a freestanding (112)-oriented tetragonal HfO2 (P42/nmc) thin film with a thickness of 8 cation layers (indexed on a 3.6 × 3.6 × 5.2 Å cell, with 5 H2O taken up on each face per 36 Å² cell) was studied in LDA on r2SCAN+rVV10 geometries (remark: not checked against measurements), where its E_rel of the parent crystal (reference: bulk monoclinic P21/c) equals 114.6 meV per cation.
The reaction Ru(EtCp)2 → C14H17Ru* + H* (by C-H scission; Ru(EtCp)2 = bis(ethylcyclopentadienyl)ruthenium) at a full inhibitor layer of (dimethylamino)trimethylsilane (bound by SiMe3(NMe2) → SiC5H14N* + ½ H2; 2.0 per nm²) on bare W(110) (1.48 nm² cell) was studied in optB88-vdW//r2SCAN+rVV10 (remark: not checked against measurements; the inhibitors move aside, over an unknown barrier), where its TS energy relative to separated reactants equals 0.86 eV, its transition-state energy relative to the adsorbed state equals 1.73 eV, its TS energy on the inhibited surface relative to that on the uninhibited surface, each at its best site equals 3.98 eV and its reaction energy to the adsorbed products, relative to the separated reactants equals -0.63 eV.
Within DFT-r2SCAN, an O atom (bonded to 3 In and 1 Ga; 3.39 Å from the defect) at interstitial H (charge -1; as H on metal; nearest metals Ga at 1.6 Å, Ga at 1.8 Å, Ga at 2.6 Å, Zn at 2.7 Å and Zn at 3.4 Å) in underdense amorphous InGaZnO4 of density 5.24 g/cm³ (remark: such values missed their lab check; a learned potential made the glass; usually not the lowest form at this charge) is found to have an oxygen-17 quadrupolar coupling C_Q of 2.14 MHz and an EFG asymmetry parameter η of 0.28.
The gallium–boron complex (GaSi–BSi) in α-quartz SiO2 (P3221, No. 154) (charge -1, spin 1/2, about C1 symmetry, nucleus: O with 1 B at 1.53 Å and 1 Ga at 1.91 Å, with the most spin) was studied in DD-PBE0 on HSE06 geometries, where its ¹⁷O isotropic hyperfine coupling constant equals -68.8 MHz, its ¹⁷O dipolar hyperfine coupling T (A∥ = a_iso + 2T) equals -137 MHz, its ¹⁷O quadrupole coupling constant equals -14.3 MHz and its Voronoi spin population of the atom equals 0.921 electrons.
Within r2SCAN+rVV10, MoF6 adsorbed on TiN(111), with a full layer of O in the places of the next N (coverage 1.08 per nm², intact) (remark: not checked against measurements; an idealized termination; a bond of the surface opens) is found to have an adsorption energy E_ads (negative = exothermic) of -1.65 eV.
the surface step RuCl2(CO)3* + H* → RuCl(CO)3* + HCl* on the (0001) face of ruthenium was studied in r2SCAN+rVV10//rev-vdW-DF2 (remark: this method puts whole depositions too far uphill), where its reaction energy for separately adsorbed reactants and products equals 1.15 eV.
a pseudomorphic Zr film on W(100) was studied in rev-vdW-DF2 (remark: the same calculation in r2SCAN+rVV10 missed its lab check on wetting), where its layer 1 addition energy per atom, relative to the equilibrium bulk metal (negative: wets) equals -1.59 eV, its ΔE per atom for adding monolayer 2 from unstrained bulk metal equals 0.16 eV, its ΔE per atom for adding monolayer 3 from unstrained bulk metal equals 0.01 eV, its change in surface energy on adding the first monolayer, relative to the bulk metal equals -2.54 J m-2, its adsorption energy per atom of the first monolayer, free-atom reference (positive = exothermic) equals 7.95 eV and its energy per atom to bury the first monolayer beneath the top substrate layer equals 2.16 eV.
One Ne atom in amorphous Si2N2O was studied in r2SCAN on r2SCAN+rVV10 geometries (remark: not checked against measurements; a learned potential made the glass), where its energy of solution at the energetically preferred site (w.r.t. the free gas, negative means bound, median of 5 model cells) equals 0.04 eV.
Within transition-state theory on optB88-vdW//r2SCAN+rVV10, the reaction Si-H* + Hacac → Si-acac* + H2 (Hacac = acetylacetone (enol)) on Si(100)-(2×1):H with one H per dimer atom (1.18 nm² cell, gas at 10 Pa) (remark: r2SCAN+rVV10 missed its lab check on sticking probabilities; a higher saddle may lie on the way) is found to have an Arrhenius activation energy of the reaction from the adsorbed state at 250 °C of 1.19 eV, a lg(k/s⁻¹) for the reaction starting from the adsorbed state, 250 °C of 0.9, a log10 of the backward rate constant (s⁻¹) at 250 °C of -3.5 and a lg of the reactive collision probability at the surface at 250 °C of -12.1.
Within r2SCAN + T-matrix and Boltzmann transport, substitutional tungsten on the aluminum site (WAl) in alpha-Al2O3 (R-3c, No. 167) (charge +3, no free-carrier scattering, averaged over directions) (remark: this method missed its lab check on dopants that give free carriers; the defect's scattering is probably a little low) is found to have a kL (300 K, defect conc. 1e17 cm⁻³) of 39.5 W/m-K, a kL (300 K, defect conc. 1e18 cm⁻³) of 39.0 W/m-K, a κph (T = 300 K, n_def = 1 × 10¹⁹ cm⁻³) of 35.6 W/m-K, a κph (T = 300 K, N_def = 1 × 10²⁰ cm⁻³) of 23.5 W/m-K and a phononic thermal conductivity at 300 K with 1 × 10²¹ defects per cubic centimetre of 9.05 W/m-K.
Within TASK on r2SCAN+rVV10 geometries, a shorted capacitor of polar (Pca21) HfO2 (001) between Mo-ended MoN(0001) electrodes (8 cation planes thick, NiAs-type MoN strained to fit the film, abrupt single-domain model, polarization counted from cubic fluorite) (remark: not checked against measurements; the electrode is strained by up to 5.7%) is found to have an electric field in the film perpendicular to the interfaces (positive in the polarisation direction) of 2.8 MV/cm.
the reaction CH3N(CH)CH2* → CH3N(CH)CH* + H* on Al/Ir-terminated IrAl(110) was studied in RPBE//rev-vdW-DF2, where its activation barrier relative to the adsorbed reactant equals 1.03 eV.
Within LAK on r2SCAN geometries, an O atom (bonded to 1 In and 2 Ga at 1.79 to 2.11 Å) in amorphous In-Ga oxide (In:Ga = 3:1) (defect-free, quenched sample 3) (remark: such values missed their lab check; a learned potential made the glass) is found to have an oxygen-17 quadrupolar coupling C_Q of 4.59 MHz.
Within harmonic transition-state theory on optB88-vdW//rev-vdW-DF2, the decomposition of chemisorbed or physisorbed CH3NH2 to surface-bound CH2NH2 and H on Al/Rh-terminated RhAl(110) (remark: the same calculation in rev-vdW-DF2 missed its lab check on barriers) is found to have a log10(kf/s⁻¹) at 200 °C of 2.4, a log10(kf/s⁻¹) at 300 °C of 4.1, a log10(kf/s⁻¹) at 400 °C of 5.3, a log₁₀(k_−1/s⁻¹), reverse step, per site with θ = 1 for each reacting adsorbate, T = 300 °C of 5.9 and a log₁₀ of the surface reaction probability per collision from the gas phase at 300 °C of -3.3.
the gas-phase dissociative electron attachment e⁻ + GeCl2(OtBu) → GeCl(OtBu)⁻ + Cl was studied in ωB97M-V//ωB97X-D3(BJ) (remark: not checked against measurements), where its thermochemical threshold at 0 K equals 1.05 eV.
Within PBE0-D3(BJ)//ωB97X-D3(BJ), the gas-phase dissociation InBr3(thf) → InBr2(thf) + Br (thf: tetrahydrofuran) (remark: not checked against measurements) is found to have a D_0 of 3.39 eV.
Within DFT-HSE06, an O vacancy with added H near the interface of amorphous HfO2 on amorphous InGaZn4O7 (6.7 Å into the amorphous InGaZn4O7 from interface 1) (remark: one site in one model; a lower structure may be missing; the passivant doesn't stay bonded at the defect; includes a wider rearrangement of the stack; its depth differs with its charge; not checked against measurements) is found to have a binding energy of H relative to interstitial H at 5.8 Å into the amorphous InGaZn4O7, positive for bound, EF at the a-InGaZn4O7 VBM of 0.20 eV, a binding energy relative to interstitial H 5.8 Å into amorphous InGaZn4O7, bound positive, midgap Fermi level of amorphous InGaZn4O7 of 0.20 eV and a H binding energy relative to interstitial H 5.8 Å into a-InGaZn4O7, positive if bound, EF at the CBM of a-InGaZn4O7 of 0.20 eV.
the reaction Si2H6* → 2 SiH3* on Mo(110) precovered with 7.1 F per nm² (1.12 nm² cell) was studied in optB88-vdW//rev-vdW-DF2 (remark: the same calculation in rev-vdW-DF2 missed its lab check on clean surfaces' barriers; the layer rearranges into a higher form than its reference, and a lower one may exist; an adsorbed state may be short-lived; further bonds break past the saddle), where its activation energy of the reverse reaction from the separately adsorbed products equals 0.93 eV.
An In atom (bonded to 6 O; 3.68 Å from the defect) at an O vacancy holding one H (charge +1; as H on metal; the missing O was bonded to 3 In and 1 Zn; nearest metals Zn at 2.2 Å, In at 2.2 Å, In at 2.3 Å, In at 2.3 Å and Zn at 3.4 Å) in amorphous InZnO_x (In/Zn = 2/1) was studied in DFT-r2SCAN (remark: such values missed their lab check, which had only other elements; a learned potential made the glass), where its ¹¹⁵In quadrupole coupling C_Q (eQV_zz/h) equals 218 MHz and its EFG asymmetry parameter η equals 0.47.
Within DFT-r2SCAN, an O vacancy (charge +1; the missing O was bonded to 1 In, 1 Ga and 2 Zn; nearest metals Ga at 1.7 Å, Zn at 2.3 Å, In at 2.4 Å, Zn at 2.5 Å and Zn at 3.3 Å) in amorphous In-Ga-Zn oxide (In:Ga:Zn = 4:1:1) (remark: not checked against measurements; a learned potential made the glass; it may ionize in a larger cell; this form is never the stable one in HSE06) is found to have a standard deviation of the full EPR spectrum due to In, Ga and H hyperfine splittings of 70.6 mT, an overall ESR hyperfine broadening from In, Ga and H nuclei (standard deviation σ, single dominant nucleus excluded) of 47.6 mT and a normalized participation ratio of the spin density (~170-atom cell) of 0.054.
a freestanding (101)-oriented Hf0.5Zr0.5O2 thin film 8 cation layers thick, cut from the ferroelectric orthorhombic Pca2_1 phase (polar axis c, Hf and Zr in alternate planes, at +3% biaxial strain, bare) was studied in r2SCAN+rVV10 (remark: not checked against measurements; it may have no barrier to the lower form; only metastable), where its bond length averaged over cation layer 7 counting inward from the face toward which the polarization points equals 2.093 Å and its bond length averaged over cation layer 8 counting inward from the face toward which the polarization points equals 2.041 Å.
Within rev-vdW-DF2, CHCCC adsorbed on Al-terminated Al3Ta(110) is found to have a shortest adsorbate-to-substrate C–Al bond distance of 1.94 Å, a shortest adsorbate-to-substrate C–Ta bond distance of 2.30 Å, a maximum C-C bond length within the adsorbate of 1.44 Å and a C-H bond length of the adsorbed species of 1.10 Å.
In-substituted wurtzite GaN (8.33% cation-site substitution) (stress-free, one quasi-random Ga44In4N48 cell) was studied in DFT-r2SCAN (remark: not checked against measurements), where its static dielectric constant in the c-plane, strain-clamped equals 9.89 and its static dielectric constant along c at fixed strain equals 10.97.
Within RPBE + Boltzmann transport, Al3Ni (Pnma, No. 62) (remark: the same calculation in r2SCAN missed its lab check) is found to have an electrical resistivity due to phonon scattering at 373 K, current along a of 19.7 μΩ-cm, an electron-phonon resistivity at 373 K along [010] of 15.3 μΩ-cm, an electrical resistivity due to phonon scattering at 373 K, current along c of 19.5 μΩ-cm and an average electrical resistivity over crystal directions at 373 K, phonon scattering only of 17.9 μΩ-cm.